Calculated properties

## hexagonal Al2Rh3La (space group P6/mmm), with the lattice vectors of LaAg3Al2
HSE12s+SOC results
remark: doubtful
N(E) within ~0.2 eV of EF: 0.530 states/eV per atom

## cubic MoBaO3, -1% [001] uniaxial strain
OFR2 results
N(E) within ~0.2 eV of EF: 0.377 states/eV per atom
E(ε) − E(0): 0.799 meV atom⁻¹
uniaxial stress (+ tensile, − compressive): -2.300 GPa

## cubic Au3V (space group Pm-3m)
MS1 results
N(E) within ~0.2 eV of EF: 0.498 states/eV per atom
Fermi-surface average of vF: 5.121 10⁵ m/s
spin polarization P close to the Fermi level: 3.75 %
maximum atom-resolved spin moment: 2.386 Bohr magnetons

## trigonal PdIrBaO6 (space group P312), (0001) in-plane biaxial strain of -1.6%
DFT-LDA results
N(E) within ~0.2 eV of EF: 0.561 states/eV per atom
spin polarization P close to the Fermi level: 8.08 %
maximum atom-resolved spin moment: 1.091 Bohr magnetons

## tetragonal Pt4Rh3Ru (space group P4/mmm)
AM05 results
N(E) within ~0.2 eV of EF: 1.267 states/eV per atom

## Rh2CuSi (space group P4/mmm)
sX-LDA results
N(E) within ~0.2 eV of EF: 0.199 states/eV per atom
Fermi-surface average of vF: 10.05 10⁵ m/s

## hexagonal Ga3Co2Nb3 (space group P-62m)
r²SCAN results
N(E) within ~0.2 eV of EF: 0.307 states/eV per atom
spin polarization P close to the Fermi level: -19.66 %
maximum atom-resolved spin moment: 1.093 Bohr magnetons

## hexagonal In2Sb (space group P6_3/mmc), with the lattice vectors of In2Bi
r²SCAN results
remark: doubtful
N(E) within ~0.2 eV of EF: 0.366 states/eV per atom

## cubic ZnCuMgAu (space group F-43m)
r²SCAN results
N(E) within ~0.2 eV of EF: 0.250 states/eV per atom
Fermi-surface average of vF: 13.18 10⁵ m/s
orientationally averaged unscreened plasma frequency: 8.772 eV
ρ0λ averaged over transport directions: 8.528 10⁻¹⁶ Ω m²

## monoclinic Sc4SbTe4 (space group C2/m), -3% [001] uniaxial strain
r²SCAN results
N(E) within ~0.2 eV of EF: 0.342 states/eV per atom
E(ε) − E(0): 5.170 meV atom⁻¹
uniaxial stress (+ tensile, − compressive): -1.985 GPa

## orthorhombic ordered Mo0.4W0.6C (space group Amm2)
HSEsol+SOC results
N(E) within ~0.2 eV of EF: 0.124 states/eV per atom

## SnIrF6 (space group R-3)
HSE results
remark: doubtful: it relaxed to a cell whose proportions differ from the given one's by over 8%
N(E) within ~0.2 eV of EF: 0.351 states/eV per atom

## tetragonal ordered Hf0.75Zr0.25C (space group I4/mmm)
WC results
N(E) within ~0.2 eV of EF: 0.142 states/eV per atom

## VPtTe4 (space group P-3m1)
GGA-PBEsol results
N(E) within ~0.2 eV of EF: 0.627 states/eV per atom
spin polarization P close to the Fermi level: 64.74 %
maximum atom-resolved spin moment: 2.202 Bohr magnetons

## Zr4AsN2S (space group P-6m2)
GGA-PBEsol results
N(E) within ~0.2 eV of EF: 0.371 states/eV per atom
Voigt–Reuss–Hill shear modulus: 107.5 GPa
Hill-averaged Young's modulus: 270.6 GPa
elastic modulus C11: 293.2 GPa
elastic modulus C12: 112.6 GPa
elastic modulus C13: 136.9 GPa

## Sr2PtAl (space group Amm2)
r²SCAN results
N(E) within ~0.2 eV of EF: 0.620 states/eV per atom
Fermi-surface average of vF: 4.458 10⁵ m/s
orientationally averaged unscreened plasma frequency: 3.671 eV
ρ0λ averaged over transport directions: 19.98 10⁻¹⁶ Ω m²

## orthorhombic ZnAgSr (space group Imm2)
HSEsol results
N(E) within ~0.2 eV of EF: 0.484 states/eV per atom

## hexagonal GaNiTi (space group P-62m), (10-10) in-plane biaxial strain of +1%
TASK results
N(E) within ~0.2 eV of EF: 0.528 states/eV per atom

## orthorhombic Zn2Ca2Eu (space group Cmmm)
SOGGA results
N(E) within ~0.2 eV of EF: 1.161 states/eV per atom
spin polarization P close to the Fermi level: 21.72 %
maximum atom-resolved spin moment: 6.675 Bohr magnetons

## orthorhombic Hf2N (space group Pnnm)
WC results
N(E) within ~0.2 eV of EF: 0.441 states/eV per atom

## trigonal Nb2Si3C5 (space group P3m1)
r²SCAN results
N(E) within ~0.2 eV of EF: 0.353 states/eV per atom

## tetragonal CuLaP (space group I4_1md)
r2SCAN+SOC results
N(E) within ~0.2 eV of EF: 0.628 states/eV per atom

## cubic YLaCd4 (space group F-43m), with the lattice vectors of Mg4LaY
HSEsol results
N(E) within ~0.2 eV of EF: 0.639 states/eV per atom

## TiAgAu (space group I4mm), on the lattice of TiPtAu
DFT-LDA results
N(E) within ~0.2 eV of EF: 0.761 states/eV per atom
Fermi-surface average of vF: 1.526 10⁵ m/s
maximum atom-resolved spin moment: 0.002 Bohr magnetons

## tetragonal Rh2RuHfB (space group P4/mmm)
revTPSS results
N(E) within ~0.2 eV of EF: 0.568 states/eV per atom

## Pb2BeS3 (space group Immm)
mBEEF results
N(E) within ~0.2 eV of EF: 0.066 states/eV per atom

## tetragonal PdBr4 (space group I4_1md)
r²SCAN results
N(E) within ~0.2 eV of EF: 0.986 states/eV per atom

## SrMgCu2Cd2 (space group P-3m1)
HSE12s results
N(E) within ~0.2 eV of EF: 0.372 states/eV per atom

## tetragonal Al3Cu2Rh (space group P4/mmm)
r²SCAN results
N(E) within ~0.2 eV of EF: 0.328 states/eV per atom
orientationally averaged unscreened plasma frequency: 5.882 eV
ωp (basal plane): 5.986 eV
bare c-axis plasma frequency ωp,c: 5.667 eV
ρ0λ averaged over transport directions: 11.48 10⁻¹⁶ Ω m²
ρ0λ within the basal plane: 12.80 10⁻¹⁶ Ω m²

## Zr4SnC2As (space group P-6m2)
r2SCAN+SOC results
remark: doubtful: the average over energy may be far from the value at the Fermi level itself, and can even change the other way
N(E) within ~0.2 eV of EF: 0.285 states/eV per atom

## CoAg4Sn (space group C2/m)
GGA-PBEsol results
N(E) within ~0.2 eV of EF: 0.602 states/eV per atom
spin polarization P close to the Fermi level: -47.03 %
Voigt–Reuss–Hill shear modulus: 28.42 GPa
Hill-averaged Young's modulus: 78.85 GPa
maximum atom-resolved spin moment: 1.446 Bohr magnetons
Voigt-Reuss-Hill Poisson ratio ν_VRH: 0.387

## orthorhombic AlV5 (space group Cmmm)
WC results
N(E) within ~0.2 eV of EF: 1.007 states/eV per atom